Within rev-vdW-DF2, an ordered monolayer of the aminosilane C6H17NSi (O-H* + R-SiMe2(NMe2) → O-SiMe2R* + HNMe2, R = ethyl) on 4H-SiC(0001), with one OH on each top Si atom (3.05 molecules per nm², 1 per cell) (remark: this kind of calculation missed its lab check; on the hexagonally stacked one of this polytype's two terraces) is found to have a film thickness from the topmost atom of the uncoated substrate to the topmost atom of the monolayer, ignoring hydrogen of 4.0 angstrom. Within rev-vdW-DF2, an ordered monolayer of the carboxylic acid C7HF5O2 (R-COOH → RCOO* + ½ H2, R = pentafluorophenyl) on (111) face of bare silver (2.78 molecules per nm², 1 per cell) (remark: this kind of calculation missed its lab check) is found to have a film thickness from the topmost atom of the uncoated substrate to the topmost atom of the monolayer, ignoring hydrogen of 6.4 angstrom. An ordered monolayer of the aminosilane C14H16F17NSi (O-H* + R-SiMe2(NMe2) → O-SiMe2R* + HNMe2, R = 1H,1H,2H,2H-perfluorodecyl) on hydroxylated rutile SnO2(110), with 4.7 terminal OH and 4.7 bridging OH per nm² (2.33 molecules per nm², 1 per cell) was studied in rev-vdW-DF2 (remark: this kind of calculation missed its lab check; sensitive to the slab's thickness), where its film thickness from the topmost atom of the uncoated substrate to the topmost atom of the monolayer, ignoring hydrogen equals 11.5 angstrom. Within rev-vdW-DF2, an ordered monolayer of the thiol C18H38S (R-SH → RS* + H*, R = octadecyl, H* on a surface anion) on adsorbate-free α-Al2O3(1-102) (2.74 molecules per nm², 2 per cell) (remark: this kind of calculation missed its lab check) is found to have a film thickness from the topmost atom of the uncoated substrate to the topmost atom of the monolayer, ignoring hydrogen of 13.1 angstrom. Within rev-vdW-DF2, an ordered monolayer of the phosphonic acid C6H7O3P (R-PO(OH)2 → RPO3H* + ½ H2, R = phenyl) on bare Rh(111) (4.6 molecules per nm², 2 per cell) (remark: this kind of calculation missed its lab check) is found to have a film thickness from the topmost atom of the uncoated substrate to the topmost atom of the monolayer, ignoring hydrogen of 7.2 angstrom. Within rev-vdW-DF2, an ordered monolayer of the thiol C12H10S (R-SH → RS* + ½ H2, R = biphenyl-4-yl) on (111) face of bare iridium (3.93 molecules per nm², 2 per cell) (remark: this kind of calculation missed its lab check) is found to have a film thickness from the topmost atom of the uncoated substrate to the topmost atom of the monolayer, ignoring hydrogen of 9.3 angstrom. An ordered monolayer of the thiol C6HF5S (R-SH → RS* + ½ H2, R = pentafluorophenyl) on (111) face of bare aluminum (4.15 molecules per nm², 2 per cell) was studied in rev-vdW-DF2 (remark: this kind of calculation missed its lab check), where its film thickness from the topmost atom of the uncoated substrate to the topmost atom of the monolayer, ignoring hydrogen equals 7.6 angstrom. An ordered monolayer of the sulfonic acid C10H5F17O3S (R-SO3H → RSO3* + H*, R = 1H,1H,2H,2H-perfluorodecyl, H* on a surface anion) on bare m-ZrO2(001) surface (3.73 molecules per nm², 1 per cell) was studied in rev-vdW-DF2 (remark: this kind of calculation missed its lab check), where its film thickness from the topmost atom of the uncoated substrate to the topmost atom of the monolayer, ignoring hydrogen equals 14.5 angstrom.